First-principles data

Al2Ru in P4/mmm, tetragonal by WC (remark: doubtful: it includes the strain energy of another functional's geometry) => formation energy -0.48 eV/atom
Zr2IrCo3 in R-3m, rhombohedral by LAK (remark: doubtful: it includes the strain energy of another functional's geometry) => formation energy -0.19 eV/atom
Ca2IrPtO6 in P-3m1, trigonal by LDA (remark: doubtful: it includes the strain energy of another functional's geometry) => formation energy -1.77 eV/atom
YSc2InC in P4/mmm, tetragonal by RPA@r2SCAN => formation energy -0.71 eV/atom
C12H16Cl2CuN4O8 in P-1, triclinic by r2SCAN (remark: doubtful: it includes the strain energy of another functional's geometry) => formation energy -0.15 eV/atom
MnCo2Tl3 in P4/mmm, tetragonal by PBEsol => formation energy 0.57 eV/atom
CsTlZn2P2 in P-3m1, trigonal by PET-OMat-S (machine-learned potential) => formation energy -0.26 eV/atom
GeC in P63/mmc by revTPSS (remark: doubtful: it includes the strain energy of another functional's geometry) => formation energy 0.72 eV/atom